Calculations on Ta on Hf's site next to Y on Hf's site in HfO2 [Pca21] (charge +1, spin 1/2, about C1 symmetry, nucleus: Y with 8 O at 2.18 to 3.04 Å, part of the defect, 2.37 Å from the atom with the most spin) with hybrid DFT (HSE06) (remark: the electron may be partly the host's own; the isotropic part lacks core polarization) yield a principal ⁸⁹Y hyperfine value (smallest in size) of 0.59 MHz, a principal ⁸⁹Y hyperfine value (middle in size) of 2.06 MHz and a principal ⁸⁹Y hyperfine value (largest in size) of 2.18 MHz.

Calculations on the Al-Al pair (Al_Y–Al_Y) in cubic yttrium oxide (charge -1, spin 1/2, on the Y site with 6 O at a mean 2.28 Å and the Y site with 6 O at a mean 2.28 Å, about C1 symmetry, nucleus: Y with 6 O at 2.27 to 2.35 Å, 3.8 Å from the atom with the most spin) with hybrid DFT (HSE06) (remark: hardly checked against measurements for such a metal; the orbital term is left out, and may be large; the isotropic part lacks core polarization) yield a principal ⁸⁹Y hyperfine value (smallest in size) of -20.3 MHz, a principal ⁸⁹Y hyperfine value (middle in size) of -20.3 MHz and a principal ⁸⁹Y hyperfine value (largest in size) of -23.6 MHz.

Calculations on the vacancy-Y pair (V_O–Y_Ge) in alpha-quartz germanium dioxide [P3_121] (charge 0, spin 1/2, about C1 symmetry, nucleus: Y with 6 O at 2.07 to 3.01 Å, part of the defect, 3.47 Å from the atom with the most spin) with hybrid DFT (HSE06) (remark: this charge is never the stable one; the isotropic part lacks core polarization) yield a principal ⁸⁹Y hyperfine value (smallest in size) of -3.26 MHz, a principal ⁸⁹Y hyperfine value (middle in size) of -3.33 MHz and a principal ⁸⁹Y hyperfine value (largest in size) of -4.43 MHz.